Simulation summary

Formula, Symmetry, Case, Method, Remark, Energy of substitution [eV]
cubic Co2FeGa, Fm-3m, "substitutional Sn impurity at the Co site, 1 out of 16", BEEF-vdW, doubtful: it includes the strain energy of another functional's geometry, 2.41
L12 Fe3Ga, -, "substitutional Au impurity at the Fe site, 1 out of 24", MACE-MPA-0 (machine-learned potential), -, 0.66